DFT results

Crystal; Symmetry; System; Method; Remark; Result
W2Re3S6Se4; Cm; -; rev-vdW-DF2; -; electronic DOS in a window of about ±0.4 eV centered on the Fermi energy 0.351 states/eV per atom
SiSn; P2/m; neutral Si vacancy (site 3 of 3), 24-atom cell; DFT-PBEsol; -; electronic DOS in a window of about ±0.4 eV centered on the Fermi energy 0.267 states/eV per atom
Hf2TiNbN4; I-4m2; neutral Hf vacancy (site 2 of 2), 32-atom cell; optB88-vdW; -; electronic DOS in a window of about ±0.4 eV centered on the Fermi energy 0.361 states/eV per atom
Si8Ta2TiV; C2; neutral H at an interstitial site (H_i), simulation box of 36 atoms; r²SCAN+rVV10; -; electronic DOS in a window of about ±0.4 eV centered on the Fermi energy 0.398 states/eV per atom
MnO8SbSn2; Cmmm; neutral antisite Sb on the Sn sublattice (Sb_Sn), simulation box of 24 atoms; AM05; -; "electronic DOS in a window of about ±0.4 eV centered on the Fermi energy 0.146 states/eV per atom; spin polarization ratio near the Fermi energy 88.49 %; total spin magnetic moment of the cell 8.85 μ_B; largest atomic spin magnetic moment 4.012 μ_B"
beta-Mn-type Al2CMo3; -; P at the C position (P_C), 1/4 substitution; DFT-HSE06; -; electronic DOS in a window of about ±0.4 eV centered on the Fermi energy 0.507 states/eV per atom
GeIn2SnTe4; P2/m; -; DFT-r2SCAN; -; electronic DOS in a window of about ±0.4 eV centered on the Fermi energy 0.385 states/eV per atom
Mg2Pt5Au; Pbam; neutral Pt vacancy (site 2 of 3), 32-atom cell; DFT-r2SCAN; -; electronic DOS in a window of about ±0.4 eV centered on the Fermi energy 0.692 states/eV per atom
Pd2Pt9Sb; P4/mmm; neutral missing Pt atom (v_Pt) (site 2 of 4), simulation box of 24 atoms; r²SCAN+D3(BJ)-ATM+SOC; -; electronic DOS in a window of about ±0.4 eV centered on the Fermi energy 0.980 states/eV per atom
AsBi2Hf4P; P-3m1; neutral missing Hf atom (v_Hf) (next to 3 P), simulation box of 32 atoms; DFT-r2SCAN; -; electronic DOS in a window of about ±0.4 eV centered on the Fermi energy 0.422 states/eV per atom
Y5HfN6; C2/m; -; HSE12s; -; electronic DOS in a window of about ±0.4 eV centered on the Fermi energy 0.112 states/eV per atom
BNb5Si3; P6_3/mcm; Ga at the B position (Ga_B), 1/4 substitution; DFT-r2SCAN; -; electronic DOS in a window of about ±0.4 eV centered on the Fermi energy 0.435 states/eV per atom
B2 RuV; -; Cr at the vanadium position (Cr_V), 1/16 substitution; r²SCAN+rVV10; doubtful: the cells may be in different spin or electronic states, so their differences needn't come from the stated change; "electronic DOS in a window of about ±0.4 eV centered on the Fermi energy 0.960 states/eV per atom; spin polarization ratio near the Fermi energy 54.85 %; total spin magnetic moment of the cell 14.11 μ_B"
Mn3P4Rh3Sc; P-6m2; -; DFT-PBEsol; -; "electronic DOS in a window of about ±0.4 eV centered on the Fermi energy 0.628 states/eV per atom; spin polarization ratio near the Fermi energy -9.33 %; largest atomic spin magnetic moment 0.850 μ_B"
NiO6Sr2Ta; I4/m; Na at the Sr position (Na_Sr), 1/8 substitution; DFT-r2SCAN; -; "electronic DOS in a window of about ±0.4 eV centered on the Fermi energy 0.139 states/eV per atom; spin polarization ratio near the Fermi energy 97.05 %; total spin magnetic moment of the cell 3 μ_B; largest atomic spin magnetic moment 0.824 μ_B"
silver antimony telluride; P-3m1; neutral antisite Te on the Ag sublattice (Te_Ag) (site 1 of 2), simulation box of 36 atoms; DFT-r2SCAN; -; electronic DOS in a window of about ±0.4 eV centered on the Fermi energy 0.462 states/eV per atom